Simulation summary

PBEsol run on Eu₂O₂Se (space group #164), [112̄0] axis strained by -3%, remaining dimensions unchanged finished: DOS within ~0.2 eV of E_F = 1.875 states/eV per atom, spin polarization around the Fermi energy = 98.54 %, maximum local spin moment = 6.111 μ_B, ΔE vs. the undeformed cell = 7.933 meV atom⁻¹, stress along the uniaxial loading direction (positive for tension) = -4.974 GPa
LDA run on InAl3N3As (space group R3m), -0.75% biaxial strain in the (0001) plane finished: DOS within ~0.2 eV of E_F = 0.135 states/eV per atom, ΔE vs. the undeformed cell = 0.723 meV atom⁻¹, average in-plane stress (σ_xx + σ_yy)/2 (tensile > 0) = -1.520 GPa
MS-PBEl run on CaLaZr2O6 (space group R32) finished: DOS within ~0.2 eV of E_F = 0.431 states/eV per atom
PBEsol run on TaMoSi₂P₂ (space group #99) finished: DOS within ~0.2 eV of E_F = 0.350 states/eV per atom, Hill-averaged shear modulus G_H = 120.4 GPa, VRH Young's modulus = 299.7 GPa, elastic modulus C11 = 311.1 GPa, elastic modulus C12 = 131.6 GPa, elastic modulus C13 = 117.8 GPa
WC run on VMoPtNi (space group Pmmm) finished: DOS within ~0.2 eV of E_F = 0.917 states/eV per atom, average electron speed at the Fermi level = 3.194 10⁵ m/s
r²SCAN+rVV10 run on Rh2LiSi2 (space group P4/mbm) finished: DOS within ~0.2 eV of E_F = 0.213 states/eV per atom
r2SCAN run on WRuSi₂ (space group #187) finished: DOS within ~0.2 eV of E_F = 0.420 states/eV per atom, average electron speed at the Fermi level = 4.290 10⁵ m/s, directionally averaged bare plasma frequency = 4.336 eV, in-plane Drude plasma frequency = 4.939 eV, bare c-axis plasma frequency ω_p,c = 2.761 eV, directionally averaged resistivity–mean free path product = 14.10 10⁻¹⁶ Ω m²
HSE12s run on Sc₂NiAg (space group #123) finished: DOS within ~0.2 eV of E_F = 0.577 states/eV per atom, average electron speed at the Fermi level = 6.038 10⁵ m/s
HSE06 run on In₄PNSb₂ (space group #38) finished: DOS within ~0.2 eV of E_F = 0.172 states/eV per atom
AM05+SOC run on LaPt2Al (space group R-3m) finished: DOS within ~0.2 eV of E_F = 0.517 states/eV per atom
HSE06 run on CaAg₄P₂ (space group #65), at p = 10 GPa finished: DOS within ~0.2 eV of E_F = 0.175 states/eV per atom
HSE06 run on Sb₃AlN₃P (space group #156) finished: DOS within ~0.2 eV of E_F = 0.099 states/eV per atom